Calculated properties

At the PBEsol+DMFT level, Er1 Si1 Ti1 [P4/nmm] ((110)-plane biaxial strain: +2.4%) shows a max. long-lived d moment (PM state) of 0.290 μB, a highest instantaneous on-site magnetic moment of the d electrons of 1.655 μB and a quasiparticle mass renormalization of 1.199. According to PBEsol+DMFT, Al4 Gd2 Ni1 Si2 [I4/mmm] has a max. long-lived d moment (PM state) of 0.011 μB, a highest instantaneous on-site magnetic moment of the d electrons of 0.951 μB and a quasiparticle mass renormalization of 1.014. At the PBEsol+DMFT level, Co5 Fe2 Ni1 [I4/mmm] ([001] axis strained uniaxially by -1%) shows a max. long-lived d moment (PM state) of 1.898 μB and a highest instantaneous on-site magnetic moment of the d electrons of 2.411 μB. At the PBEsol+DMFT level, As2 Co1 Re1 [P63/mmc] shows a max. long-lived d moment (PM state) of 0.119 μB, a highest instantaneous on-site magnetic moment of the d electrons of 1.339 μB and a quasiparticle mass renormalization of 1.144. According to PBEsol+DMFT, Ge2 Ni6 Si1 [P-62m] has a max. long-lived d moment (PM state) of 0.043 μB, a highest instantaneous on-site magnetic moment of the d electrons of 0.977 μB and a quasiparticle mass renormalization of 1.263. According to PBEsol+DMFT, Ni2 O5 Sr3 [Immm] has a max. long-lived d moment (PM state) of 1.788 μB and a highest instantaneous on-site magnetic moment of the d electrons of 1.853 μB. At the PBEsol+DMFT level, Co3 Ni4 [I4/mmm] ([001] axis strained uniaxially by +2.4%) shows a max. long-lived d moment (PM state) of 1.046 μB, a highest instantaneous on-site magnetic moment of the d electrons of 1.663 μB and a quasiparticle mass renormalization of 2.353. According to PBEsol+DMFT, MnFe2CoNi [Fmm2] has a max. long-lived d moment (PM state) of 1.724 μB and a highest instantaneous on-site magnetic moment of the d electrons of 2.421 μB. According to PBEsol+DMFT, FeCoPt2Ni2 [P-6m2] (at 4 GPa) has a max. long-lived d moment (PM state) of 2.615 μB and a highest instantaneous on-site magnetic moment of the d electrons of 2.817 μB. At the PBEsol+DMFT level, Cr1 Ni6 Sb1 [P4/mmm] shows a max. long-lived d moment (PM state) of 2.836 μB and a highest instantaneous on-site magnetic moment of the d electrons of 3.279 μB. According to PBEsol+DMFT, Mo3 O8 Ta1 [R-3] (in the unit cell of TaRu3O8) has a max. long-lived d moment (PM state) of 1.864 μB and a highest instantaneous on-site magnetic moment of the d electrons of 2.309 μB. At the PBEsol+DMFT level, Ge1 Ni3 Se2 [P63/mmc] (in the unit cell of Ni3GeTe2) shows a max. long-lived d moment (PM state) of 0.168 μB, a highest instantaneous on-site magnetic moment of the d electrons of 1.032 μB and a quasiparticle mass renormalization of 1.469.